First-principles data

clean (0001) surface of ruthenium, surface Ru atom (bonded to 9 Ru, and to O of the adsorbate; 0.1 Å above the adsorbate-free surface's top heavy atom; one of 3 alike) beside the adsorbed product of the step RuO4 → RuO3* + O*, 0.99 nm⁻² coverage / PBEsol ΔSCF on r2SCAN+rVV10 geometries (remark: its lab check passed, but had no case like this; the product may have lower forms) / binding energy of the Ru 3d5/2 photoemission line (zero at the Fermi level, calibrated using one measured line): 280.04 eV / E_B(Ru 3d5/2) − E_B(substrate Ru 3d5/2): 0.04 eV
OH-terminated α-cristobalite SiO2(101) bearing 4.9 single Si–OH groups per square nanometer, O atom (in C9H17HfN2O3; bonded to 2 O) of the adsorbed product of the step O-Hf(C5H5)(NMe2)2* + O3 → O-Hf(C5H5)(NMe2)(NMeCH2-OOOH)* (earlier: HfCp(NMe2)3 binds at O-H and loses NMe2 as HNMe2), 0.61 nm⁻² coverage / r2SCAN ΔSCF on r2SCAN+rVV10 geometries (remark: not checked against measurements; the product may have lower forms; less sure, as electrons probably drifted into a level that the hole pulls down) / core-level O 1s binding-energy shift (relative to O bonded to 2 O in gaseous O3): -6.60 eV / final-state (screening) part of the O 1s shift (relative to O bonded to 2 O in gaseous O3): -2.19 eV
thermal ALD growth of Rh on the (111) facet of rhodium by successive exposures to (cycloocta-1,5-diene)(ethylcyclopentadienyl)rhodium, O2 and NH3, doses: 10 Pa for 2 s then 100 Pa for 10 s then 100 Pa for 10 s, with 5 s purges, cod: 1,5-cyclooctadiene / a mean-field microkinetic model on rev-vdW-DF2 (worse than guessing on published processes) (remark: this model missed its lab check; depends on steps whose barriers are unknown; the model has no sink for the precursor's carbon, so any that stays limits growth; no sign that the precursor is stable; the precursor may go on decomposing, so the real window may end far lower; the film may be impure) / upper edge of the ALD window within the scanned range of 50 to 400 °C: 400 °C
stack of α-In2Se3-type Ga2Se3 (fourfold side up), α-In2Se3-type Ga2Se3 (fourfold side down) and α-In2Se3-type Ga2Se3 (fourfold side up) (bottom to top) in AcBbA BcCaB CbAaC stacking, stacking listed bottom to top, anions in uppercase / r2SCAN+rVV10 (remark: not checked against measurements) / VB maximum at 0.32 of the Γ-to-M segment (upper vacuum level set to zero): -5.037 eV / layer-projected weight of the valence band maximum (VBM) on layer 1 from the bottom: 1 % / layer-projected weight of the valence band maximum (VBM) on layer 2 from the bottom: 70 % / layer-projected weight of the valence band maximum (VBM) on layer 3 from the bottom: 29 % / conduction band minimum at Γ relative to the top vacuum level: -3.836 eV / CBM weight on layer 1 from the bottom: 36 %
third transition state in the aqueous cleavage of the Si-Si bond of Si(OH)2-Si on an edge of a ten-atom cage cut from silicon and capped with H, as on a (100) face (a cluster model of silicon) by OH⁻, 3 further explicit waters, etchant at 1 mol/L, associative path; at this point: H transfer / B3LYP-D4/C-PCM / d(Si–Si) for the bond to the leaving group: 4.218 angstrom / absolute value of the imaginary frequency: 1236 cm⁻¹
tBuCOOH adsorbed on hydroxylated monoclinic ZrO2(-111), with 4.5 bridging OH per nm², 0.75 intact molecules per nm² / r2SCAN+rVV10 in VASP (remark: not checked against measurements; at best metastable, as a reacted form is lower in r2SCAN+rVV10) / electronic adsorption energy ΔE_ads, exothermic negative: -1.50 eV
Cu in Fm-3m, stretched along [111], otherwise unconstrained / DFT-r2SCAN / length of the most stretched Cu–Cu bond at 0% tensile strain: 2.527 angstrom / length of the most stretched Cu–Cu bond at 1% tensile strain: 2.541 angstrom / length of the most stretched Cu–Cu bond at 2.5% tensile strain: 2.564 angstrom / length of the most stretched Cu–Cu bond at 5% tensile strain: 2.603 angstrom / length of the most stretched Cu–Cu bond at 7.5% tensile strain: 2.643 angstrom / length of the most stretched Cu–Cu bond at 10% tensile strain: 2.683 angstrom
Cr(CO)6/C54-TiSi2(001) adsorption system with a bare substrate, 0.64 intact molecules per nm² / rev-vdW-DF2 (remark: not checked against measurements; the thin slab distorts; the surface is metastable, as it has a lower form) / electronic adsorption energy ΔE_ads, exothermic negative: -2.67 eV
HfO2 in Pca2_1, N_O–Al_Hf, charge-state-specific ground-state geometry / DD-r2SCAN (remark: the supercell may bias an open shell's anisotropy; not checked against measurements) / minimum principal component of the elastic dipole tensor, charge state -1, Fermi level at the valence band maximum (positive for expansion): -5.4 eV / middle of the three eigenvalues of the elastic dipole P, charge state q = -1, Fermi level pinned at the VBM, P > 0 for expansion: -3.1 eV / highest principal component of the elastic dipole tensor, P_max (charge state -1, Fermi level at the valence band maximum, positive for expansion of the host): 4.3 eV
H transfer from adsorbed cyclo[CH(SiH3)CHCHCHCH] to the Si-terminated RhSi(011) surface (MnP type, indexed with b < a < c) to form adsorbed cyclo[CH(SiH2)CHCHCHCH] / harmonic transition-state theory on RPBE//rev-vdW-DF2 (remark: the barrier may be too low, as DFT didn't follow the whole path; it probably has a faster way to split) / base-10 logarithm of the per-site reverse rate constant in s⁻¹ at 300 °C and unit coverages: 2.6 / reactive sticking coefficient at 300 °C (log10): -6.0
clean (110) surface of tantalum, surface Ta atom (bonded to 10 Ta, and to O of the adsorbate; level with the adsorbate-free surface's top heavy atom; one of 3 alike) beside reacted acetic acid (split into C2H3O (on Ta) and OH (on Ta)), 0.81 nm⁻² coverage / PBEsol ΔSCF on r2SCAN+rVV10 geometries (remark: other products may be lower) / binding energy of the Ta 4f7/2 photoemission line (zero at the Fermi level, calibrated using one measured line): 22.14 eV / E_B(Ta 4f7/2) − E_B(substrate Ta 4f7/2): 0.58 eV
otherwise H-covered Si(001)-2×1 with rebonded SB steps, reaction CH3* + H* → CH4(g) (recombinative desorption) at the two atoms of the upper terrace's last dimer (Ge-CH3 and Ge-H), 4.73 nm² cell / RPBE//r2SCAN+rVV10 (remark: r2SCAN+rVV10 missed its lab check on barriers) / ΔE‡: 2.18 eV / reverse barrier from the adsorbed products: 1.56 eV
a stack of amorphous Al2O3 on β-Ga2O3(-201), interface 2 / DFT-r2SCAN (remark: one small model of the interface; the same calculation in HSE06 missed its lab check) / valence band offset (VBM of β-Ga2O3 less that of amorphous Al2O3): -0.67 eV / conduction band offset (CBM of amorphous Al2O3 less that of β-Ga2O3): 2.02 eV
gaseous Si(nPr)Cl⁻, doublet, anion of: chloro(propyl)silicon / ωB97X-D3(BJ) / ZPE correction: 2.572 eV
diffusion of the Si self-interstitial along the coincidence interface of tetragonal MoSi2(110) with N-terminated WC-type TaN(0001), surface cell ratio 4:9, misorientation 0.1°, ε1 = 2.8% and ε2 = 2.5% in TaN / DFT-r2SCAN (remark: this method missed its lab check; an idealized interface) / activation energy for migration along [-111]: 1.40 eV / E_m in the plane, perpendicular to [-111]: 1.40 eV / lowest-direction migration energy relative to bulk: 0.98 eV / migration barrier in the easiest direction minus the bulk's, plus the segregation energy: -5.66 eV
gas-phase dissociative electron attachment e⁻ + tBuNHNH2 → CH3C(CH2)(CH3)NHNH2 + H⁻, parent molecule: tert-butylhydrazine / PBE0-D3(BJ)//ωB97X-D3(BJ) (remark: not checked against measurements) / 0 K thermochemical threshold energy: 3.56 eV
reaction SiH2(OH)-SiH2OH + F⁻ (Si-Si cleavage, aqueous, Si cluster model), 3 extra explicit H2O, [etchant] = 1 M, associative pathway / ωB97M-V/SMD//B3LYP-D4 (remark: this method missed its lab check; the change with temperature is unreliable) / Gibbs free energy barrier at 80 °C (largest rise from the reactants or any preceding minimum): 73.9 kJ mol⁻¹ / log10(k_Eyring/s⁻¹) per bond at 80 °C with 1 mol/L etchant: 1.9
freestanding anatase-phase (I41/amd) TiO2 nanosheet with (101) faces and 4 cation layers, after in-plane lattice relaxation, areas referred to the as-cut slab, bare surfaces / one-shot HSE06 on r2SCAN+rVV10 orbitals and geometries (remark: not checked against measurements) / surface energy (mean of both faces): 0.6 J m-2
substitutional S on Ni sites at the Σ3 (112)[1-10] STGB in CsCl-structured NiAl, solute coverage of 2.49 nm⁻² / r2SCAN + Landauer transport (remark: this method missed its lab check on pure metals' clean boundaries; may not be converged) / solute-induced increase in specific grain boundary resistance: 0.517 fΩ m² / ASR (area-specific resistance): 0.808 fΩ m² / R̄: 45.8 % / specific Landauer conductance (per unit area): 0.5671 ×10¹⁵ S/m²
initially pristine α-Al2O3(0001) with HBr adsorbed at 7.3 nm⁻², reaction HBr(g) → HBr(surface, split or whole), surface area of 1.37 nm² per cell / RPBE//r2SCAN+rVV10 (remark: not checked against measurements; a rebuilt layer, which a real surface needn't reach) / average reaction energy from zero to this coverage: -1.05 eV / avg. reaction energy, initial coverage 5.1 nm⁻², final coverage as stated: 0.16 eV
amorphous solid Al3Ta, from a melt-quench simulation / r2SCAN on PBEsol geometries (remark: a learned potential made the glass) / approximate fractional Al character of the projected DOS at ε_F: 19 % / approximate fractional Ta character of the projected DOS at ε_F: 80 %
SiF2(NH2)(NHSiH3) + H3PO4 → SiH3(NH2) + SiF2(NH2)(OP(O)(OH)2) in aqueous solution, purely implicit solvation in pure water, undissociated molecules at 1 M / ωB97M-V/C-PCM//B3LYP-D4 (remark: checked against only a few measurements) / change in Gibbs energy on reaction at 25 °C: -22.7 kJ mol⁻¹
gas-phase ligand-exchange reaction CuCl + SiH(CH3)3 → CuH + SiCl(CH3)3 / ωB97X-D3(BJ) / r(Cu–Cl) of the reacting bond in the first reactant: 2.08 angstrom / Mayer bond order of the reacting Cu-Cl bond in the first reactant: 0.94 / Hirshfeld charge of Cu in the first reactant: 0.42 e / second reactant's reacting Si–H bond length: 1.49 angstrom / Mayer's bond order for the reacting silicon-hydrogen bond in the second-listed reactant: 0.94 / Hirshfeld charge of the silicon atom in the second reactant: 0.36 e
Langmuir–Hinshelwood step cyclo[CCH2CH2CHCHCH2CH2CH](a) + O(a) → cyclo[CCH2CH2CHCCH2CH2CH](a) + OH(a) over Ir(111) / harmonic transition-state theory on r2SCAN+rVV10//rev-vdW-DF2 (remark: the same calculation in rev-vdW-DF2 missed its lab check on barriers) / base-10 logarithm of the per-site forward rate constant in s⁻¹ at 200 °C and unit coverages: 0.1 / base-10 logarithm of the per-site forward rate constant in s⁻¹ at 300 °C and unit coverages: 2.5 / base-10 logarithm of the per-site forward rate constant in s⁻¹ at 400 °C and unit coverages: 4.1 / base-10 logarithm of the per-site reverse rate constant in s⁻¹ at 300 °C and unit coverages: -0.5
surface dissociation step Al(CH3)ClF* + * → Al(CH3)Cl* + F* on Al/Rh-terminated RhAl(110) / harmonic transition-state theory on optB88-vdW//rev-vdW-DF2 (remark: the same calculation in rev-vdW-DF2 missed its lab check on barriers) / log10 k_fwd (s⁻¹) at 200 °C: 5.7 / log10 k_fwd (s⁻¹) at 300 °C: 7.0 / log10 k_fwd (s⁻¹) at 400 °C: 8.0 / base-10 logarithm of the per-site reverse rate constant in s⁻¹ at 300 °C and unit coverages: 11.7 / reactive sticking coefficient at 300 °C (log10): 0.0
cation-deficient wurtzite AlN with 4.17% of cation sites vacant to compensate Zr on 12.5% of cation sites, zero external stress, random alloy modelled by one Al40Zr6N48 SQS, no domain walls / DFT-r2SCAN (remark: the same calculation in r2SCAN+rVV10 missed its lab check) / piezoelectric charge constant d33: 11.4 pm/V / piezoelectric charge constant d31: -3.8 pm/V / piezoelectric charge constant d15: -2.3 pm/V / film piezoelectric modulus d33,f under substrate clamping, along c: 8.31 pm/V
Ge-doped tetragonal ZrO2 (P42/nmc) with 6.25% of the cation sites substituted, 0% biaxial strain relative to the polar phase's (111) plane, lowest-energy orientation for this phase, one Zr30Ge2O64 SQS cell / r2SCAN+rVV10 / V per cation: 33.55 Å³ / average biaxial film stress σ_f (compressive negative): 0.4 GPa
amorphous-phase HfAl2O5, reaction Al-O + NH3 → Al-NH2 + H-O of one molecule with one Al-O bond, at one 1.83 Å bond picked for a low transition state and for a low product, with the attacked Al bonded to 4 O, and the leaving O to 2 Al and 1 Hf at angles of 109° and 132° to the bond / rev-vdW-DF2 on r2SCAN+rVV10 geometries (remark: not checked against measurements; a learned potential made the glass; other bonds change too; the search is unsure in glasses with a metal) / energy of the pre-reaction complex relative to the gas-phase molecule and the bare glass: 0.55 eV
Si(100)-(2×1) with the dangling bond of every dimer atom saturated by one F, C atom (in C4H10Ga; bonded to 2 H, C and Ga; one of 2 alike) of reacted GaEt3 (split into C4H10FGa (with F from the slab, with no bond to the surface) and C2H5 (on Si)), 0.85 nm⁻² coverage / r2SCAN ΔSCF on r2SCAN+rVV10 geometries (remark: not checked against measurements; other products may be lower) / core-level C 1s binding-energy shift (relative to C bonded to 2 H, C and Ga in gaseous GaEt3): 0.24 eV / initial-state part of the C 1s shift (relative to C bonded to 2 H, C and Ga in gaseous GaEt3): 1.47 eV / final-state (screening) part of the C 1s shift (relative to C bonded to 2 H, C and Ga in gaseous GaEt3): -1.23 eV
Ni4HfP2 in P4_2/mnm, r²SCAN geometry / r2SCAN + Boltzmann transport with a constant mean free path (remark: not checked against measurements) / transverse orbital magnetoresistance Δρ/ρ at Bλ = 100 T nm (averaged over three axes): 1.7 % / transverse orbital magnetoresistance Δρ/ρ at Bλ = 1000 T nm (averaged over three axes): 42 % / longitudinal orbital MR (three-axis average, field × mean free path = 100 T nm): 0.59 % / longitudinal orbital MR (three-axis average, field × mean free path = 1000 T nm): 12 %
perovskite SrHfO3:Ca (4 Ca_Sr per 8 f.u.), single quasirandom supercell, fully relaxed at zero pressure, Pm phase, pseudocubic lattice parameters a ≤ b ≤ c / DFT (LDA) (remark: not checked against measurements; the perovskite cell's tilts and polarity may come from its cation order; includes local shifts around the defects) / average Hf polar off-centering along a: 0.000 angstrom / mean polar off-centring of hafnium along the b axis: 0.006 angstrom / average c-axis polar displacement of hafnium atoms: 0.007 angstrom / ionic contribution to the polarization based on formal charges: 2.0 μC/cm²
sinoite (Si2N2O), H_i defect, charge 0, spin 1/2, about Cs symmetry, nucleus: O with 2 Si at 1.62 to 1.63 Å, 2.81 Å from the atom with the most spin / r2SCAN on HSE06 geometries (remark: this charge is never the stable one) / e²qQ/h for ¹⁷O: -5.16 MHz / N↑ − N↓ in the atom's Voronoi cell: 0.005 electrons